first TS in the Si-Ge bond-breaking reaction of H<sub>2</sub>F<sub>3</sub>⁻(aq) with the SiGe model cluster SiH<sub>2</sub>(GeH<sub>3</sub>)-GeH<sub>3</sub>, 3 further explicit waters, etchant at 1 mol/L, associative path; at this point: Si-F forms and 2 H transfers
functional: B3LYP-D4/C-PCM
r(Si–Ge_leaving): 2.389 Å
absolute value of the imaginary frequency: 138 cm^-1
Si···F distance for the bond being formed: 2.123 Å
∠(incoming group···central atom–leaving group): 86 °

second transition state in the aqueous oxidation of the Si-Ge bond of Si(GeH3)2(OH)-GeH3 (a cluster model of SiGe) by peracetic acid, 3 further explicit waters, etchant at 1 mol/L, multistep oxidation; at this point: Ge-O forms, Si-Ge breaks and O-O breaks
functional: B3LYP-D4/C-PCM
r(Si–Ge_leaving): 2.481 Å
absolute value of the imaginary frequency: 355 cm^-1

third transition state in the aqueous cleavage of the Si-Ge bond of Si(GeH3)(OH)2-GeH3 (a cluster model of SiGe) by OH⁻ with N(CH3)4⁺, 3 further explicit waters, etchant at 1 mol/L, its parts already together, associative path; at this point: H transfer
functional: B3LYP-D4/C-PCM
r(Si–Ge_leaving): 4.167 Å
absolute value of the imaginary frequency: 1422 cm^-1

TS3 structure on the aqueous-phase pathway for Si–Ge scission of SiH<sub>2</sub>(OH)-Ge(GeH<sub>3</sub>)<sub>3</sub> (a molecular model of SiGe) by the OH⁻ anion, 3 further explicit waters, etchant at 1 mol/L, associative path; at this point: H transfer
functional: B3LYP-D4/C-PCM
r(Si–Ge_leaving): 4.052 Å
absolute value of the imaginary frequency: 1191 cm^-1

second intermediate in the aqueous cleavage of the Si-Ge bond of SiH2(OH)-GeH3 (a cluster model of SiGe) by F⁻, 3 further explicit waters, etchant at 1 mol/L, associative path; at this point: with the bond broken and a new group on the center
functional: B3LYP-D4/C-PCM
r(Si–Ge_leaving): 4.401 Å
Si–F distance to the incoming group: 1.638 Å
angle θ between the newly formed bond and the bond to the leaving group (LG): 83 °

first intermediate in the aqueous cleavage of the Si-Ge bond of Si(GeH3)2F-GeH3 (a cluster model of SiGe) by F⁻, 3 further explicit waters, etchant at 1 mol/L, associative path; at this point: adduct
functional: B3LYP-D4/C-PCM
r(Si–Ge_leaving): 2.395 Å

third intermediate in the aqueous cleavage of the Si-Ge bond of Si(OSiH3)2(GeH3)-GeH3 (a cluster model of SiGe under its native oxide) by F⁻, 3 further explicit waters, etchant at 1 mol/L, associative path; at this point: with the bond broken and a new group on the center
functional: B3LYP-D4/C-PCM
r(Si–Ge_leaving): 4.382 Å
Si–F distance to the incoming group: 1.723 Å
angle θ between the newly formed bond and the bond to the leaving group (LG): 138 °

2nd TS of Si-Ge scission in SiGe wet etching (etchant HF, water solvent, cluster model SiH<sub>2</sub>(OH)-Ge(SiH<sub>3</sub>)<sub>3</sub>), 3 further explicit waters, etchant at 1 mol/L, associative path; at this point: Si-Ge breaks
functional: B3LYP-D4/C-PCM
remark: the vibrations don't confirm a saddle
r(Si–Ge_leaving): 3.500 Å
absolute value of the imaginary frequency: 28 cm^-1

gaseous Si(GeH3)(OMe)3⁺, doublet, cation of: (germyl)trimethoxysilane
functional: ωB97X-D3(BJ)
distance between Si and Ge: 2.624 Å
center–ligand internuclear distance R(Si–O): 1.589 Å
Ge-Si-O bond angle: 100 °
bond angle ∠(O–Si–O): 117 °

first intermediate of Si–Ge bond scission in SiH(SiH<sub>3</sub>)<sub>2</sub>-GeH<sub>3</sub> (SiGe cluster model) by aqueous OH⁻, 3 further explicit waters, etchant at 1 mol/L, associative path; at this point: adduct
functional: B3LYP-D4/C-PCM
r(Si–Ge_leaving): 2.900 Å
Si–O distance to the incoming group: 1.778 Å
angle θ between the newly formed bond and the bond to the leaving group (LG): 172 °

second transition state in the aqueous cleavage of the Si-Ge bond of Si(GeH3)(OH)2-GeH3 (a cluster model of SiGe) by OH⁻ with N(CH3)4⁺, 3 further explicit waters, etchant at 1 mol/L, its parts already together, associative path; at this point: Si-Ge breaks
functional: B3LYP-D4/C-PCM
r(Si–Ge_leaving): 2.997 Å
absolute value of the imaginary frequency: 90 cm^-1

third transition state in the aqueous cleavage of the Si-Ge bond of SiH(OH)2-GeH3 (a cluster model of SiGe) by water, 3 further explicit waters, in pure water, associative path; at this point: H transfer
functional: B3LYP-D4/C-PCM
r(Si–Ge_leaving): 4.167 Å
absolute value of the imaginary frequency: 517 cm^-1

second TS of hydrolytic Si–Ge bond scission by H2O in aqueous SiH<sub>2</sub>(OH)-Ge(SiH<sub>3</sub>)<sub>3</sub> (a molecular model of SiGe), 3 further explicit waters, in pure water, associative path; at this point: Si-Ge breaks and H transfer
functional: B3LYP-D4/C-PCM
r(Si–Ge_leaving): 3.236 Å
absolute value of the imaginary frequency: 116 cm^-1

first transition state in the aqueous cleavage of the Si-Ge bond of Si(GeH3)(OH)2-GeH3 (a cluster model of SiGe) by OH⁻ with N(CH3)4⁺, 3 further explicit waters, etchant at 1 mol/L, its parts already together, associative path; at this point: Si-O forms
functional: B3LYP-D4/C-PCM
r(Si–Ge_leaving): 2.424 Å
absolute value of the imaginary frequency: 158 cm^-1
Si···O distance for the bond being formed: 2.453 Å
∠(incoming group···central atom–leaving group): 176 °

first TS in the Si-Ge bond-breaking reaction of HF<sub>2</sub>⁻(aq) with the SiGe model cluster Si(GeH<sub>3</sub>)F<sub>2</sub>-GeH<sub>3</sub>, 3 further explicit waters, etchant at 1 mol/L, associative path; at this point: Si-F forms
functional: B3LYP-D4/C-PCM
r(Si–Ge_leaving): 2.389 Å
absolute value of the imaginary frequency: 51 cm^-1
Si···F distance for the bond being formed: 2.192 Å
∠(incoming group···central atom–leaving group): 82 °

intermediate 2 of the aqueous SiH(OH)<sub>2</sub>-GeH<sub>3</sub> + HF reaction (Si-Ge bond breaking, cluster model of SiGe), 3 further explicit waters, etchant at 1 mol/L, associative path; at this point: with the bond broken and a new group on the center
functional: B3LYP-D4/C-PCM
r(Si–Ge_leaving): 4.468 Å
Si–F distance to the incoming group: 1.617 Å
angle θ between the newly formed bond and the bond to the leaving group (LG): 138 °

fourth transition state in the aqueous cleavage of the Si-Ge bond of SiH2F-GeH3 (a cluster model of SiGe) by HF2⁻, 3 further explicit waters, etchant at 1 mol/L, associative path; at this point: 2 H transfers
functional: B3LYP-D4/C-PCM
r(Si–Ge_leaving): 4.719 Å
absolute value of the imaginary frequency: 207 cm^-1

intermediate 2 of the aqueous SiH(GeH<sub>3</sub>)(SiH<sub>3</sub>)-GeH<sub>3</sub> + HF reaction (Si-Ge bond breaking, cluster model of SiGe), 3 further explicit waters, etchant at 1 mol/L, associative path; at this point: with the bond broken and a new group on the center
functional: B3LYP-D4/C-PCM
r(Si–Ge_leaving): 3.691 Å
Si–F distance to the incoming group: 1.670 Å
angle θ between the newly formed bond and the bond to the leaving group (LG): 167 °

transition state 3 in the aqueous-phase Si–Ge scission of the SiGe model cluster SiH(GeH<sub>3</sub>)(OH)-GeH<sub>3</sub> by HF, 3 further explicit waters, etchant at 1 mol/L, associative path; at this point: 2 H transfers
functional: B3LYP-D4/C-PCM
r(Si–Ge_leaving): 4.224 Å
absolute value of the imaginary frequency: 1080 cm^-1

first intermediate in the aqueous cleavage of the Si-Ge bond of Si(GeH3)(OH)2-GeH3 (a cluster model of SiGe) by water (helped by H3PO4), 3 further explicit waters, etchant at 1 mol/L, associative path; at this point: adduct
functional: B3LYP-D4/C-PCM
r(Si–Ge_leaving): 2.485 Å

second transition state in the aqueous oxidation of the Si-Ge bond of SiH2(GeH3)-GeH3 (a cluster model of SiGe) by H2O2, 3 further explicit waters, etchant at 1 mol/L, multistep oxidation; at this point: Ge-O forms, Si-Ge breaks, O-O breaks and H transfer
functional: B3LYP-D4/C-PCM
r(Si–Ge_leaving): 2.544 Å
absolute value of the imaginary frequency: 309 cm^-1

first intermediate in the aqueous cleavage of the Si-Ge bond of Si(GeH3)(OH)2-GeH3 (a cluster model of SiGe) by two HF, 3 further explicit waters, etchant at 1 mol/L, its parts already together, associative path; at this point: adduct
functional: B3LYP-D4/C-PCM
r(Si–Ge_leaving): 2.403 Å
Si–F distance to the incoming group: 1.754 Å
angle θ between the newly formed bond and the bond to the leaving group (LG): 91 °

third transition state in the aqueous cleavage of the Si-Ge bond of Si(GeH3)(OH)2-GeH3 (a cluster model of SiGe) by HF with HCl, 3 further explicit waters, etchant at 1 mol/L, its parts already together, associative path; at this point: 2 H transfers
functional: B3LYP-D4/C-PCM
r(Si–Ge_leaving): 4.120 Å
absolute value of the imaginary frequency: 812 cm^-1

intermediate species in Si–Ge bond rupture through attack of OH⁻ on Si(SiH<sub>3</sub>)<sub>2</sub>(OH)-GeH<sub>3</sub> (a molecular model of SiGe) in aqueous medium, 3 further explicit waters, etchant at 1 mol/L, direct path with no adduct; at this point: with the bond broken and a new group on the center
functional: B3LYP-D4/C-PCM
r(Si–Ge_leaving): 4.226 Å